silver gallium selenide (AgGaSe2) (#84) was studied in r2SCAN meta-GGA, where its formation energy equals -0.45 eV/atom. In the lab, AgGaSe2 (I-42d) shows a formation enthalpy of -239.4 kJ/mol, or -0.6203 eV/atom (298 K, EMF).
Within MS2, SiSe3 (P21/m) (remark: doubtful: it includes the strain energy of another functional's geometry) is found to have a formation energy of -0.10 eV/atom.
Within r2SCAN meta-GGA, K3BAs2 (#15) is found to have a formation energy of -0.51 eV/atom.
intermetallic Mg4LaAl3 (#123) was studied in r2SCAN+SOC, where its formation energy equals -0.15 eV/atom.
Within RPA@r2SCAN, NaCl-type ZnTe is found to have a formation energy of -0.28 eV/atom. When ZnTe (zincblende, F-43m) is measured, the formation enthalpy is -119.2 kJ/mol (298 K).
Within PET-OMAD-S (machine-learned potential), intermetallic Al5Sn2 (#12) is found to have a formation energy of 0.12 eV/atom.
intermetallic PrPtPdMg (#186) was studied in DFT (PBEsol), where its formation energy equals -0.78 eV/atom.
Within rMS-RPBEl, RhV2S4Se2 (#156) (remark: doubtful: it includes the strain energy of another functional's geometry) is found to have a formation energy of -0.51 eV/atom.
Within PET-OMAD-S (machine-learned potential), ordered Hf0.5Zr0.5N (#12) is found to have a formation energy of -1.97 eV/atom.
Mn4Sb2AsP (#164) was studied in DFT (PBEsol), where its formation energy equals -0.09 eV/atom.
Within HSE06 hybrid DFT, Co2MgAsP (#8) (remark: doubtful: it includes the strain energy of another functional's geometry) is found to have a formation energy of -0.24 eV/atom.
Ba3ZnTaNbO9 (P3m1) was studied in r2SCAN meta-GGA, where its formation energy equals -3.11 eV/atom.
intermetallic SnAu (#166) was studied in PET-OMat-S (machine-learned potential), where its formation energy equals -0.15 eV/atom. In experiments on SnAu (hexagonal, P63/mmc), the formation enthalpy is -30.5 kJ/mol (298 K).
C8H4Cr2Se8P2 (#64) was studied in rVV10, where its formation energy equals 0.64 eV/atom.
Within r2SCAN meta-GGA, intermetallic Fe4PtPd3 (#123) is found to have a formation energy of -0.18 eV/atom.
Hf4Fe4Cu2Rh2AlIn3 (Fmm2) was studied in PET-OMat-S (machine-learned potential) (remark: not the ground state), where its formation energy equals -0.30 eV/atom.
Within optPBE-vdW, Sc2Se2Te (#160) is found to have a formation energy of -1.54 eV/atom.
Sn2Ge2Si3 (#160) was studied in SevenNet-l3i5 (machine-learned potential), where its formation energy equals 0.10 eV/atom.
Within r2SCAN+rVV10, calcium zinc nitride (Ca6Zn2N) (#225) (remark: doubtful: it includes the strain energy of another functional's geometry) is found to have a formation energy of -0.38 eV/atom.
intermetallic Fe3In (#225) was studied in RPA@PBEsol (remark: doubtful: it includes the strain energy of another functional's geometry), where its formation energy equals 0.11 eV/atom.
Pt7Ni4 (P-1) was studied in DFT-LDA (remark: doubtful: it includes the strain energy of another functional's geometry), where its formation energy equals 0.01 eV/atom.
intermetallic RhAgCu5Al (#25) was studied in N12 (remark: doubtful: it includes the strain energy of another functional's geometry), where its formation energy equals -0.02 eV/atom.
intermetallic Zr2VW3 (#123) was studied in HSE06 hybrid DFT, where its formation energy equals 0.27 eV/atom.
ZnBH5 (#15) was studied in r2SCAN meta-GGA, where its formation energy equals 0.02 eV/atom.